CaN (C2/m)
functional: r²SCAN
average partial charge on calcium by Bader partitioning: 1.40 e
average partial charge on nitrogen by Bader partitioning: -1.40 e

YAl3N4 (Cm)
functional: r²SCAN
average partial charge on yttrium by Bader partitioning: 1.93 e
average partial charge on aluminum by Bader partitioning: 2.46 e
average partial charge on nitrogen by Bader partitioning: -2.33 e

BiHNa2Sr (P4/mmm)
functional: r²SCAN+rVV10
average partial charge on sodium by Bader partitioning: 0.80 e
average partial charge on strontium by Bader partitioning: 1.35 e
average partial charge on bismuth by Bader partitioning: -2.11 e
average partial charge on hydrogen by Bader partitioning: -0.84 e

CeUVO6 (P-31c)
functional: r²SCAN+U
average partial charge on cerium by Bader partitioning: 2.25 e
average partial charge on uranium by Bader partitioning: 2.97 e
average partial charge on vanadium by Bader partitioning: 1.98 e
average partial charge on oxygen by Bader partitioning: -1.20 e

manganese tetrachloride (P2/c)
functional: r²SCAN+U+rVV10
average partial charge on manganese by Bader partitioning: 1.63 e
average partial charge on chlorine by Bader partitioning: -0.41 e

O2Sc2Te (P6_3/mmc)
functional: r²SCAN
average partial charge on scandium by Bader partitioning: 1.95 e
average partial charge on oxygen by Bader partitioning: -1.39 e
average partial charge on tellurium by Bader partitioning: -1.13 e

calcium pyroniobate (Cmc2_1)
functional: r²SCAN
average partial charge on calcium by Bader partitioning: 1.64 e
average partial charge on niobium by Bader partitioning: 2.84 e
average partial charge on oxygen by Bader partitioning: -1.28 e

AgGe2InO6 (C2/c)
functional: r²SCAN
average partial charge on silver by Bader partitioning: 0.70 e
average partial charge on indium by Bader partitioning: 2.04 e
average partial charge on germanium by Bader partitioning: 2.45 e
average partial charge on oxygen by Bader partitioning: -1.27 e

CaCl2N2 (C2/m)
functional: r²SCAN+rVV10
average partial charge on calcium by Bader partitioning: 1.60 e
average partial charge on nitrogen by Bader partitioning: -0.01 e
average partial charge on chlorine by Bader partitioning: -0.79 e

InPt4Si3Y2 (P-4m2)
functional: r²SCAN
average partial charge on yttrium by Bader partitioning: 1.84 e
average partial charge on platinum by Bader partitioning: -1.62 e
average partial charge on indium by Bader partitioning: 0.60 e
average partial charge on silicon by Bader partitioning: 0.74 e

Ag8GeTe6 (Pmn2_1)
functional: r²SCAN+rVV10
average partial charge on silver by Bader partitioning: 0.17 e
average partial charge on germanium by Bader partitioning: 0.47 e
average partial charge on tellurium by Bader partitioning: -0.30 e

Lu4Al2O9 (P21/c)
functional: r²SCAN
average partial charge on lutetium by Bader partitioning: 2.23 e
average partial charge on aluminum by Bader partitioning: 2.55 e
average partial charge on oxygen by Bader partitioning: -1.56 e

GeY3Zn3 (Imm2)
functional: r²SCAN
average partial charge on yttrium by Bader partitioning: 1.57 e
average partial charge on zinc by Bader partitioning: -1.09 e
average partial charge on germanium by Bader partitioning: -1.41 e

As2HoO6Tl3 (P-3m1)
functional: r²SCAN
average partial charge on thallium by Bader partitioning: 0.72 e
average partial charge on holmium by Bader partitioning: 2.26 e
average partial charge on arsenic by Bader partitioning: 1.70 e
average partial charge on oxygen by Bader partitioning: -1.31 e

ScTe2 (C2/m)
functional: r²SCAN+rVV10
average partial charge on scandium by Bader partitioning: 1.62 e
average partial charge on tellurium by Bader partitioning: -0.81 e

K2PbPuS4 (P2/m)
functional: r²SCAN+rVV10
average partial charge on potassium by Bader partitioning: 0.81 e
average partial charge on lead by Bader partitioning: 1.06 e
average partial charge on plutonium by Bader partitioning: 1.96 e
average partial charge on sulfur by Bader partitioning: -1.16 e

ZrTa4Nb (P-3m1)
functional: r²SCAN
average partial charge on zirconium by Bader partitioning: 0.89 e
average partial charge on tantalum by Bader partitioning: -0.23 e
average partial charge on niobium by Bader partitioning: 0.04 e

BaN3W (P1)
functional: r²SCAN
average partial charge on barium by Bader partitioning: 1.54 e
average partial charge on tungsten by Bader partitioning: 2.35 e
average partial charge on nitrogen by Bader partitioning: -1.30 e

PbPdF5 (C2/c)
functional: r²SCAN
average partial charge on lead by Bader partitioning: 1.66 e
average partial charge on palladium by Bader partitioning: 1.59 e
average partial charge on fluorine by Bader partitioning: -0.65 e

AgBr4Cd (P2/m)
functional: r²SCAN+rVV10
average partial charge on silver by Bader partitioning: 0.66 e
average partial charge on cadmium by Bader partitioning: 1.07 e
average partial charge on bromine by Bader partitioning: -0.43 e

Al2As2O9Rb2 (P-1)
functional: r²SCAN
average partial charge on rubidium by Bader partitioning: 0.90 e
average partial charge on aluminum by Bader partitioning: 2.58 e
average partial charge on arsenic by Bader partitioning: 2.85 e
average partial charge on oxygen by Bader partitioning: -1.41 e

K3Nb2O9U (P-3m1)
functional: r²SCAN+U
average partial charge on potassium by Bader partitioning: 0.84 e
average partial charge on uranium by Bader partitioning: 2.84 e
average partial charge on niobium by Bader partitioning: 2.89 e
average partial charge on oxygen by Bader partitioning: -1.24 e

HfRh2Si2 (I4/mmm)
functional: r²SCAN
average partial charge on hafnium by Bader partitioning: 1.80 e
average partial charge on rhodium by Bader partitioning: -1.15 e
average partial charge on silicon by Bader partitioning: 0.25 e

Ba4NSb2 (I4/mmm)
functional: r²SCAN+rVV10
average partial charge on barium by Bader partitioning: 1.30 e
average partial charge on antimony by Bader partitioning: -1.83 e
average partial charge on nitrogen by Bader partitioning: -1.53 e

AgAu5Zn2 (Pbam)
functional: r²SCAN
average partial charge on silver by Bader partitioning: 0.16 e
average partial charge on gold by Bader partitioning: -0.29 e
average partial charge on zinc by Bader partitioning: 0.65 e

PdAuF5 (P-1)
functional: r²SCAN
average partial charge on palladium by Bader partitioning: 1.42 e
average partial charge on gold by Bader partitioning: 1.52 e
average partial charge on fluorine by Bader partitioning: -0.59 e

Cr2MnNSn (P4/mmm)
functional: r²SCAN
average partial charge on chromium by Bader partitioning: 0.85 e
average partial charge on manganese by Bader partitioning: 0.82 e
average partial charge on tin by Bader partitioning: -0.80 e
average partial charge on nitrogen by Bader partitioning: -1.71 e

beta-cobalt(II) sulfate
functional: r²SCAN+U
average partial charge on cobalt by Bader partitioning: 1.52 e
average partial charge on sulfur by Bader partitioning: 4.10 e
average partial charge on oxygen by Bader partitioning: -1.41 e

C12H20Cl2N2O2Pd (P2_1)
functional: r²SCAN+rVV10
average partial charge on nitrogen by Bader partitioning: -1.18 e
average partial charge on hydrogen by Bader partitioning: 0.04 e
average partial charge on palladium by Bader partitioning: 0.78 e
average partial charge on carbon by Bader partitioning: 0.35 e
average partial charge on oxygen by Bader partitioning: -1.10 e
average partial charge on chlorine by Bader partitioning: -0.56 e

C18H12N6O4Zn (C2)
functional: r²SCAN+rVV10
average partial charge on zinc by Bader partitioning: 1.33 e
average partial charge on carbon by Bader partitioning: 0.45 e
average partial charge on oxygen by Bader partitioning: -1.26 e
average partial charge on nitrogen by Bader partitioning: -1.00 e
average partial charge on hydrogen by Bader partitioning: 0.13 e

Ac2PrRb3Se6 (C2/m)
functional: r²SCAN+rVV10
average partial charge on rubidium by Bader partitioning: 0.79 e
average partial charge on praseodymium by Bader partitioning: 1.91 e
average partial charge on actinium by Bader partitioning: 2.00 e
average partial charge on selenium by Bader partitioning: -1.38 e

CCPS (P2_1/c)
functional: r²SCAN+rVV10
average partial charge on copper by Bader partitioning: 0.56 e
average partial charge on chromium by Bader partitioning: 1.40 e
average partial charge on phosphorus by Bader partitioning: 1.20 e
average partial charge on sulfur by Bader partitioning: -0.72 e